TASK gives a Ga vacancy near the Al2O3/Ga-terminated GaAs(001) interface (9.0 Å into the GaAs from interface 2, the lower cation-terminated (001) face of GaAs against Al2O3, at a site bonded to 4 As) (remark: one site in one model; a metastable level in HSE06; the same calculation in HSE06 missed its lab check) a trap energy E_T − E_V for the -1/-2 transition, with respect to the GaAs valence band of 0.38 eV.
r²SCAN+rVV10 predicts that SiMe4 adsorbed on Si0.5Ge0.5(100), with OH on each dimer's Si and H on its Ge, on alternate sides of the row (undissociated, 0.82 molecules/nm²) (remark: one random arrangement of the alloy) has an adsorbate net charge from Bader analysis of 0.02 e and a vacuum level shift ΔE_vac due to adsorption of -0.12 eV.
PBEsol on HSE06 geometries gives a pair made of a substitutional S impurity and a substitutional Au impurity (S_Si–Au_Si) in diamond cubic Si (space group Fd-3m) (charge +1, spin 1, about C3v symmetry, nucleus: S with 3 Si at 2.32 Å and 1 Au at 2.71 Å, part of the defect, 2.71 Å from the atom with the most spin) (remark: the ground state is unsure; the isotropic part lacks core polarization) an isotropic hyperfine parameter a for ³³S of -1.07 MHz and a ³³S axial hyperfine coupling constant b (where A∥ = a + 2b) of -0.45 MHz.
PBEsol at r²SCAN's lattice gives a pair made of C replacing Al and C replacing Al (C_Al–C_Al) in α-Al2O3 (space group R-3c) (charge +4, Ci symmetry, local vibrational mode: the 3rd highest of 6, shared by the defect's C and C) (remark: its lab check passed, but had no case like this) a harmonic vibrational wavenumber of 1311 1/cm.
transition-state theory on r²SCAN+rVV10 predicts that the reaction Te-O + H2O → Te-OH + H-O of one molecule with one Te-O bond in glassy TeO2 (for one representative 1.86 Å Te–O bond, attacked Te coordinated by 4 O, leaving O by 2 Te, Te–O–Te angle 156°) (remark: not checked against measurements; a learned potential made the glass; other bonds change too; no tunnelling or back reaction) has a common logarithm of the preexponential factor A in s⁻¹ (T = 25 °C, zero-point contribution included) of 13.1, a base-10 logarithm of the unimolecular rate constant in s⁻¹ for reaction of the pre-reactive complex at 400 °C of 0.3, a log₁₀ of the pseudo-first-order rate constant per bond in s⁻¹, in equilibrium with gas at 1 bar and 400 °C of -5.4, a common logarithm of the preexponential factor A in s⁻¹ (T = 400 °C, zero-point contribution included) of 13.0, a base-10 logarithm of the unimolecular rate constant in s⁻¹ for reaction of the pre-reactive complex at 900 °C of 5.7 and a log₁₀ of the pseudo-first-order rate constant per bond in s⁻¹, in equilibrium with gas at 1 bar and 900 °C of -1.0.
HSE06 gives a pair made of Mg replacing Ga and Fe replacing Ga (Mg_Ga–Fe_Ga) in wurtzite GaN (charge -1, spin 5/2, about Cs symmetry, nucleus: Ga with 4 N at 1.94 to 1.95 Å, 3.19 Å from the atom with the most spin, mean of 2 alike) a ⁶⁹Ga nuclear quadrupole coupling eQV_zz/h of 1.42 MHz, a quadrupole asymmetry parameter of 0.25, an integrated spin magnetization in the atom's Voronoi volume of 0.008 electrons, a s-projected spin magnetization within the atom's PAW sphere of 0.002 electrons, an integrated p spin density inside the atomic PAW sphere of 0.004 electrons and a N_d↑ − N_d↓ in the atom's PAW sphere of 0.003 electrons.
RPBE gives Mn substituting for Co at the coincidence interface of B20 CoSi(001) with O-terminated α-quartz SiO2(0001) (one solute atom per 1.54 nm², matched at 8:7 surface cells, rotated by 0°, SiO2 strained by 2.9% and 1.8%) (remark: not checked against measurements; an idealized interface, with no sites tried inside the SiO2; the partner has distorted; the host has moments that may be an artifact; the interface was relaxed in a higher electronic state) an E_seg at the most stable segregation site, relative to a substitutional site in bulk CoSi (negative if bound) of -0.93 eV.
harmonic transition-state theory on optB88-vdW//rev-vdW-DF2 predicts that CH3CH(CH2)CH3(ads) → CH3C(CH2)CH3(ads) + H(ads) on Al-terminated NiAl(100) (remark: the same calculation in rev-vdW-DF2 missed its lab check on barriers; the barrier may be too low, as DFT didn't follow the whole path) has a base-10 logarithm of the forward reaction rate constant in s⁻¹ at 200 °C of 6.2, a base-10 logarithm of the forward reaction rate constant in s⁻¹ at 300 °C of 7.4, a base-10 logarithm of the forward reaction rate constant in s⁻¹ at 400 °C of 8.3 and a log10 of the site-normalized backward rate constant in s⁻¹ at unit coverages, 300 °C of 3.5.
r2SCAN gives Se-doped AlAs (F-43m, 3.4×10²⁰ cm⁻³, 1.56% of As sites substituted) (neutral dopants in a periodic supercell, undoped r2SCAN lattice parameters, without SOC) (remark: not checked against measurements) a Fermi level relative to the conduction band minimum in the rigid-band model of the undoped host with the same number of electrons of 0.218 eV and a DOS(E_F) of the pristine host under equivalent rigid-band electron doping of 2.6e+21 per eV per cm³.
rev-vdW-DF2 predicts that the reaction Rh(acac)(cod)* → Rh(acac)* + cod* on Rh(111) precovered with 11.4 Al per nm² (1.57 nm² cell, acac: acetylacetonate, cod: 1,5-cyclooctadiene) (remark: the layer has a lower arrangement that the search missed; the barrier may be far too high, as the path may not begin at the reactant's lowest pose; the saddle has no imaginary mode on a rigid slab; the surface itself rearranges; the search may have missed a lower arrangement of the layer) has a Rh-C bond length in the transition state (breaking bond) of 3.25 angstrom, a net atomic Bader charges summed over the adsorbate in the transition state of -3.91 e and a ZPE correction to the forward barrier of -0.05 eV.
r2SCAN predicts that Ag interstitial in a-La2O3 (total cell charge +1, mean over cells of the lowest-energy site) (remark: this method missed its lab check; a learned potential made the glass) has a separation of the silver atom from its closest neighbor of 2.14 angstrom.
RPBE//rev-vdW-DF2 predicts that adsorbed Si2H6 reacting with adsorbed Cl to give adsorbed SiH3SiH2 plus adsorbed HCl on the Si-terminated (10-12) surface of TaSi2 precovered with 9.2 Cl per nm² (slab area 1.53 × 10⁻¹⁴ cm² per cell) (remark: the surface itself rearranges; the layer rearranges into a lower form than its reference; it may split as it lands; the layer rearranges into a higher form than its reference, and a lower one may exist; an adsorbed state may be short-lived; the layer has a lower arrangement that the search missed; the barrier may be too high, as the path starts above the reactants' lowest state; may include a further rebuilding of the surface; the layer is metastable) has an activation barrier with respect to the separately adsorbed reactants of 3.52 eV.
ωB97X-D3(BJ) gives the transition state of the gas-phase ligand exchange Hf(N(CH3)2)3Cp + AlCl3 → Hf(N(CH3)2)3Cl + AlCpCl2 (singlet path) an imaginary frequency ν‡ (absolute value) of 56 1/cm, a r_N–Al (extra reactant–reactant bond) of 1.87 angstrom, a N–Al Mayer BO (additional inter-reactant bond) of 0.83, a r_H–Al (extra reactant–reactant bond) of 2.17 angstrom, a H–Al Mayer BO (additional inter-reactant bond) of 0.13 and a net Hirshfeld charge on the first reactant moiety of 0.27 e.
PBEsol gives the band of the symmetric Ga-O stretch of OH bonded to Ga and W (mixed with the bend of OH bonded to Ga and W; one mode per cell) at the reacting site after the step O-WF5* + H2O → O-WF4(OH)* + HF (earlier: WF6 binds at O-H and loses F as HF) on amorphous InGaZnO4 surface with 6.9 OH groups per nm² (computational cell 1.2 nm² in area) (remark: such values missed their lab check in r2SCAN+rVV10; one small patch, and a learned potential made the glass; the product may have lower forms) an ω_harm of 601 1/cm.
rev-vdW-DF2 predicts that an ordered monolayer of the phosphonic acid C12H24F3O3P (R-PO(OH)2 → RPO3H* + H*, R = 12,12,12-trifluorododecyl, H* on a surface anion) on bare anatase TiO2(101) (2.58 molecules per nm², 1 per cell) (remark: not checked against measurements) has a per-molecule reaction energy ΔE_r (from the uncoated surface and gaseous reactant, ΔE_r < 0 favorable) of -3.18 eV and an area-normalised energy of reaction between the uncoated substrate and the vapour (negative when exothermic) of -8.2 eV/nm².
r²SCAN+rVV10 predicts that monoclinic Hf0.5Zr0.5O2 (P21/c) alloyed with Al and Ta at 6.25% and 6.25% of the metal sites, respectively (in-plane lattice fixed to the polar phase's (001) plane at 0% biaxial strain, most stable orientation of this phase, one Hf14Zr14Al2Ta2O64 special quasirandom structure) has a V/N_cation of 33.99 Å³ and a half the trace of the in-plane stress tensor (tensile positive) of 1.1 GPa.